The reaction O-H* + (O)2HfCl2* → (O)3HfCl* + HCl (later ligand exchange; following O-H* + HfCl4 → O-HfCl3* + HCl and then O-H* + O-HfCl3* → (O)2HfCl2* + HCl; the grafted Hf is bonded to two O and one OH of the surface) on hydroxylated α-Al$_2$O$_3$ substrate, (0001) face, bridging OH site density 15.3 nm⁻² (1.37 nm² supercell) was studied in ωB97M-V//r2SCAN+rVV10 (remark: r2SCAN+rVV10 missed its lab check on barriers; a lower path may exist; may be largely strain; the path ends above the lowest product, and the step's own rise may be far lower; the saddle may be that of another motion), where its E$_a$,overall incl. desorption (largest energy increase from any state to a later one) equals 2.44 eV.
Within rev-vdW-DF2//r2SCAN+rVV10, the etch step (*Si)Ge(OH)3 + H(g) → *Si• + GeH(OH)3(g) (H• breaking the last Ge-Si back bond, from the Ge side) on Si(111):H (1 H per top Si) (cell area 1.15 nm²) (remark: r2SCAN+rVV10 missed its lab check on barriers; for an etchant aimed at that atom, though a free one may go elsewhere; no saddle was found; semilocal DFT tends to lower or remove radicals' barriers) is found to have an effective activation energy E$_a$,eff (largest rise from any state to any subsequent state, desorption included) of 0.31 eV.
The ligand transfer F* + AlCl2(CH3) → Cl* + AlFCl(CH3), which hands Cl to a top Hf atom (originally bonded to 5 F and 3 O) on F-terminated m-HfO$_2$($\bar{1}$11) (18.3 F nm⁻²) (1.31 nm² supercell) was studied in HSE06-D3(BJ)//r2SCAN+rVV10 (remark: r2SCAN+rVV10 missed its lab check on barriers; a higher saddle may lie on the way; a lower path may exist; a more strongly bound state lies off this path; other bonds change too; the barrier may be largely the molecule's release from another site; the starting site has a lower form; the surface is metastable, as it has a lower form), where its E$_a$,overall (largest rise from any state to a later one, incl. desorption) equals 1.92 eV.
Within ωB97M-V//r2SCAN+rVV10, the reaction S-H* + SiH3(NiPr2) → S-SiH3* + HNiPr2 (first ligand exchange) on zinc-blende ZnS(110) with 1 ML H$_2$S relative to surface Zn, 1/3 ML of it dissociated into SH and H (1.22 nm² supercell) (remark: r2SCAN+rVV10 missed its lab check on barriers; a barrierless path may exist; a lower path may exist; the path ends above the lowest product, and the step's own rise may be far lower; the reference surface relaxed to a lower form) is found to have an E$_a$,overall incl. desorption (largest energy increase from any state to a later one) of 1.26 eV.
Within r2SCAN+rVV10, the reaction Cl* + SiH3* → SiH3Cl (ligand's removal by a reducing agent's fragment; following SiH3Cl → SiH3* + Cl*; the grafted Si is bonded to three Cu of the surface) on bare Cu(111) facet (0.88 nm² supercell) (remark: not checked against measurements; a higher saddle may lie on the way; a lower path may exist) is found to have an E$_a$,overall incl. desorption (largest energy increase from any state to a later one) of 1.35 eV.
The reaction O-Co(acac)2* + H2O → O-Co(OH)(acac)* + Hacac (co-reactant's ligand exchange; following O-H* + Co(acac)3 → O-Co(acac)2* + Hacac; the grafted Co is bonded to one O and one OH of the surface) on α-cristobalite SiO2(101) with 4.9 single silanols per nm² (1.63 nm² cell) was studied in RPBE//r2SCAN+rVV10 (remark: r2SCAN+rVV10 missed its lab check on barriers; a lower path may exist; a spin crossing wasn't calculated; a structure isn't fully relaxed; its electronic state is in doubt), where its E$_a$,overall incl. desorption (largest energy increase from any state to a later one) equals 1.47 eV.
The etch step *NH2 + *NH → *N + NH3(g) (NH3 forming from NH2 and a neighbouring NH; once the site has reacted with 3 HBr) on bare GaN(10$\bar{1}$0) slab (cell area 0.99 nm²) was studied in RPBE//r2SCAN+rVV10 (remark: not checked against measurements; a better way to the gas may need less; a higher saddle may lie on the way; includes a rearrangement after desorption; the initial surface may have a lower form), where its effective activation energy E$_a$,eff (largest rise from any state to any subsequent state, desorption included) equals 2.94 eV.
inward diffusion of F at the Al-terminated γ-TiAl(110) surface (indices of the four-atom cell, the most weakly bound atom of an adsorbed layer of 10.2 F atoms/nm² (7 per cell), with the others left on the surface, from its most stable site on the surface to that up to 2.15 Å deep) was studied in RPBE on rescaled rev-vdW-DF2 geometries (remark: not checked against measurements; a lower route may have been missed), where its ZPE-uncorrected overall barrier equals 2.56 eV.
Within RPBE//r2SCAN+rVV10, the reaction N-H* + N-Ga(NH2)2* → (N)2Ga(NH2)* + NH3 (condensation; following N-H* + GaMe3 → N-GaMe2* + CH4 and then N-GaMe2* + NH3 → N-GaMe(NH2)* + CH4 and then N-GaMe(NH2)* + NH3 → N-Ga(NH2)2* + CH4; the grafted Ga is bonded to one N and one NH2 of the surface) on β-Si$_3$N$_4$(0001) slab with 6.0 NH$_2$ and 6.0 NH surface sites per nm² (cell area 1.50 nm²) (remark: not checked against measurements; a higher saddle may lie on the way; the path ends above the lowest product, and the step's own rise may be far lower; the saddle covers only part of the step) is found to have an overall ΔE‡ including the desorption step (greatest rise from any state to any that follows it) of 0.68 eV.
The etch step *OH + *OH → *O + H2O(g) (H2O forming from OH and a neighbouring OH; once the site has reacted with 2 HF) on clean (110) face of GeO$_2$ in the tetragonal rutile structure (cell area 1.07 nm²) was studied in rev-vdW-DF2//r2SCAN+rVV10 (remark: not checked against measurements; a better way to the gas may need less; sensitive to the slab's thickness; the initial surface may have a lower form), where its effective activation energy E$_a$,eff (largest rise from any state to any subsequent state, desorption included) equals 3.02 eV.
The ligand transfer F* + Al(CH3)3 → CH3* + AlF(CH3)2, which hands CH3 to a top Zn atom (originally bonded to 4 F and 1 O; already with 1 CH3 in place of as many F; already 4.5 Å from its original site) on surface-fluorinated wurtzite ZnO(10$\bar{1}$0), θ(F) = 11.9 nm⁻² (1.34 nm² supercell) was studied in RPBE//r2SCAN+rVV10 (remark: r2SCAN+rVV10 missed its lab check on barriers; a higher saddle may lie on the way; a lower path may exist; a more strongly bound state lies off this path; the barrier may be largely the molecule's release from another site; the surface is metastable, as it has a lower form), where its E$_a$,overall (largest rise from any state to a later one, incl. desorption) equals 1.01 eV.
Within BEEF-vdW on rescaled rev-vdW-DF2 geometries, Cl in-diffusion at Ni/Si-terminated NiSi(111) (axes b < a < c, 1.3 Cl atoms/nm², from its most stable site on the surface to that 2.15 to 4.3 Å deep) (remark: not checked against measurements; a whole plane shifted sideways, so it may depend on the slab's size; the saddle leads to a state with a displaced host atom) is found to have a ZPE-uncorrected overall barrier of 6.95 eV.
Within BEEF-vdW on rescaled rev-vdW-DF2 geometries, inward diffusion of N at the Co/Si-terminated CoSi(100) surface (the most weakly bound atom of an adsorbed layer of 5.1 N atoms/nm² (4 per cell), with the others left on the surface, from its most stable site up to 2.15 Å deep to that 2.15 to 4.3 Å deep) (remark: not checked against measurements; magnetic, but relaxed without spin; the saddle leads to a state with another adatom moved) is found to have a ZPE-uncorrected overall barrier of 2.48 eV.
The reaction O-H* + Zr(NMe2)4 → O-Zr(NMe2)3* + HNMe2 (first ligand exchange) on hydroxylated anatase TiO2(001), with 4.7 terminal OH per nm² (1.28 nm² cell) was studied in ωB97M-V//r2SCAN+rVV10 (remark: r2SCAN+rVV10 missed its lab check on barriers; no saddle was found; other bonds change too), where its E$_a$,overall incl. desorption (largest energy increase from any state to a later one) equals 0.98 eV.
The ligand transfer F* + Ga(CH3)3 → CH3* + GaF(CH3)2, which hands CH3 to a top Hf atom (originally bonded to 6 F) on HfF$_4$ in amorphous form (1.39 nm² supercell) was studied in HSE06-D3(BJ)//r2SCAN+rVV10 (remark: r2SCAN+rVV10 missed its lab check on barriers; a higher saddle may lie on the way; a more strongly bound state lies off this path; one site of one small amorphous model), where its E$_a$,overall (largest rise from any state to a later one, incl. desorption) equals 1.81 eV.
Within rev-vdW-DF2, outward transport of oxygen atoms at the PtSi (011) facet terminated by silicon (cell axes with b < a < c, 1.3 O/nm², from the most stable site within the top 2.37 Å out to the most stable site on the surface) (remark: not checked against measurements; metastable, as a structure with a displaced host atom lies lower; the saddle leads to a state with a displaced host atom) is found to have a ZPE-uncorrected overall barrier of 1.14 eV, a zero-point energy correction to the barrier of -0.02 eV and a preexponential factor A at 300 °C of 6.4e+12 s⁻¹.
Within BEEF-vdW on rescaled rev-vdW-DF2 geometries, outward H diffusion at the (111) facet of ferromagnetic Ni (7 H adatoms per cell (14.7 nm⁻²), the most weakly bound one resurfacing from its preferred site at most 2.15 Å deep to its preferred surface site while the rest remain adsorbed) (remark: not checked against measurements; the saddle leads to a state with another adatom moved) is found to have a ZPE-uncorrected overall barrier of 0.17 eV.
Within RPBE//r2SCAN+rVV10, the ligand transfer F* + BBr3 → Br* + BFBr2, which hands Br to a top Zn atom (originally bonded to 5 F) on (110)-oriented ZnF$_2$ surface (1.65 nm² supercell) (remark: r2SCAN+rVV10 missed its lab check on barriers; a higher saddle may lie on the way; a lower path may exist; a more strongly bound state lies off this path; the product has a lower form) is found to have an E$_a$,overall (largest rise from any state to a later one, incl. desorption) of 0.29 eV.
Within RPBE//r2SCAN+rVV10, the ligand transfer F* + Ga(NMe2)3 → NMe2* + GaF(NMe2)2, which hands NMe2 to a top Zr atom (originally bonded to 6 F) on ZrF$_4$ (β polymorph), (100) surface (1.54 nm² supercell) (remark: r2SCAN+rVV10 missed its lab check on barriers; a lower path may exist; a more strongly bound state lies off this path) is found to have an E$_a$,overall (largest rise from any state to a later one, incl. desorption) of 0.81 eV.
Within RPBE//r2SCAN+rVV10, the ligand transfer F* + SiCl2(CH3)2 → Cl* + SiFCl(CH3)2, which hands Cl to a top Al atom (originally bonded to 5 F) on α-AlF$_3$ (11$\bar{2}$0) surface (1.39 nm² supercell) (remark: r2SCAN+rVV10 missed its lab check on barriers; a more strongly bound state lies off this path) is found to have an E$_a$,overall (largest rise from any state to a later one, incl. desorption) of 0.71 eV.
Within rev-vdW-DF2//r2SCAN+rVV10, the ligand transfer F* + TiCl4 → Cl* + TiFCl3, which hands Cl to a top Sn atom (originally bonded to 6 F; already with 1 Cl in place of as many F) on (001)-oriented SnF$_4$ surface (1.65 nm² supercell) (remark: r2SCAN+rVV10 missed its lab check on barriers; a lower path may exist; the product has a lower form; the saddle may be that of another motion) is found to have an E$_a$,overall (largest rise from any state to a later one, incl. desorption) of 1.17 eV.
Within rev-vdW-DF2, N outdiffusion at Ru(10$\bar{1}$5) (stepped surface) (10 N adatoms per cell (9.9 nm⁻²), the most weakly bound one resurfacing from its preferred site at most 2.15 Å deep to its preferred surface site while the rest remain adsorbed) (remark: not checked against measurements; the saddle leads to a state with another adatom moved) is found to have a ZPE-uncorrected overall barrier of 1.55 eV.
outward diffusion of N at the Si/Ti-terminated Ti5Si3(0001) surface (the most weakly bound atom of an adsorbed layer of 4.2 N atoms/nm² (2 per cell), with the others left on the surface, from its most stable site 2.15 to 4.3 Å deep to that up to 2.15 Å deep) was studied in RPBE on rescaled rev-vdW-DF2 geometries (remark: not checked against measurements), where its ZPE-uncorrected overall barrier equals 3.10 eV.
Within RPBE//r2SCAN+rVV10, the ligand transfer F* + SiBr4 → Br* + SiFBr3, which hands Br to a top Sc atom (originally bonded to 5 F) on (100) ScF$_3$ at the fivefold site (1.62 nm² supercell) (remark: r2SCAN+rVV10 missed its lab check on barriers; a more strongly bound state lies off this path) is found to have an E$_a$,overall (largest rise from any state to a later one, incl. desorption) of 0.89 eV.
migration of the N atom deeper into Nb at its (110) surface (N coverage 1.6 × 10¹⁴ cm⁻², on-surface → subsurface (to 2.15 Å depth), lowest-energy site for each) was studied in rev-vdW-DF2 (remark: this method missed its lab check), where its ZPE-uncorrected overall barrier equals 1.25 eV, its zero-point energy correction to the barrier equals -0.02 eV and its preexponential factor A at 300 °C equals 6.5e+12 s⁻¹.
Within HSE06-D3(BJ)//r2SCAN+rVV10, the reaction O-Hf(C5H5)(NMe2)2* + H2O → O-Hf(C5H5)(NMe2)(OH)* + HNMe2 (co-reactant's ligand exchange; following O-H* + HfCp(NMe2)3 → O-Hf(C5H5)(NMe2)2* + HNMe2; the grafted Hf is bonded to two O of the surface) on hydroxylated ($\bar{1}$11) surface of monoclinic ZrO$_2$, bearing 4.5 bridging OH groups per square nanometre (1.33 nm² supercell) (remark: r2SCAN+rVV10 missed its lab check on barriers; a higher saddle may lie on the way; the barrier may be largely the molecule's release from another site; the path ends above the lowest product, and the step's own rise may be far lower) is found to have an E$_a$,overall incl. desorption (largest energy increase from any state to a later one) of 0.97 eV.
Within rev-vdW-DF2//r2SCAN+rVV10, the etch step (*As)2(*AsF)GaF → the surface without it + GaF(g) (GaF leaving; once the site has reacted with 1 F2) on bare GaAs(110) (1.35 nm² cell) (remark: not checked against measurements; a spin crossing wasn't calculated; it's only for a move to another site; the saddle may be that of another motion) is found to have an effective activation energy E$_a$,eff (largest rise from any state to any subsequent state, desorption included) of 2.12 eV.
diffusion of subsurface F toward the Mo(111) surface (1.9 × 10¹⁴ F atoms/cm², migration from the most favorable site 2.15–4.3 Å deep to the most favorable one no deeper than 2.15 Å) was studied in r2SCAN+rVV10 on rescaled rev-vdW-DF2 geometries (remark: not checked against measurements), where its ZPE-uncorrected overall barrier equals 0.38 eV.
The reaction O-InMe2* + OH → O-InMe(OH)* + Me (ligand's substitution by a radical; following O-H* + InMe3 → O-InMe2* + CH4; the grafted In is bonded to one O and one OH of the surface) on bixbyite-structure In$_2$O$_3$(111) surface hydroxylated with 3.4 bridge-bonded OH per nm² (1.78 nm² supercell) was studied in RPBE//r2SCAN+rVV10 (remark: not checked against measurements; a barrierless path may exist; a lower path may exist; other bonds change too), where its E$_a$,overall incl. desorption (largest energy increase from any state to a later one) equals 0.08 eV.
Within rev-vdW-DF2//r2SCAN+rVV10, the ligand transfer F* + TiCl4 → Cl* + TiFCl3, which hands Cl to a top Ga atom (originally bonded to 5 F) on (01$\bar{1}$2) GaF$_3$ at the fivefold site (2.01 nm² supercell) (remark: r2SCAN+rVV10 missed its lab check on barriers; a more strongly bound state lies off this path; no saddle was found; the ligand ends on another atom) is found to have an E$_a$,overall (largest rise from any state to a later one, incl. desorption) of 0.78 eV.
N in-diffusion at C49-TiSi$_2$(021) with Si termination (axes a < c < b, the most weakly bound atom of an adsorbed layer of 4.9 N atoms/nm² (4 per cell), with the others left on the surface, from its most stable site up to 2.37 Å deep to that 2.37 to 4.73 Å deep) was studied in rev-vdW-DF2 (remark: not checked against measurements; the real surface would probably be partly covered by its own adatoms), where its ZPE-uncorrected overall barrier equals 2.66 eV, its zero-point energy correction to the barrier equals -0.02 eV and its preexponential factor A at 300 °C equals 6.1e+12 s⁻¹.
O out-diffusion at the Si/Ti-terminated TiSi(210) surface (axes b < c < a, the most weakly bound atom of an adsorbed layer of 10.3 O atoms/nm² (10 per cell), with the others left on the surface, from its most stable site 2.15 to 4.3 Å deep to that up to 2.15 Å deep) was studied in BEEF-vdW on rescaled rev-vdW-DF2 geometries (remark: not checked against measurements), where its ZPE-uncorrected overall barrier equals 0.56 eV.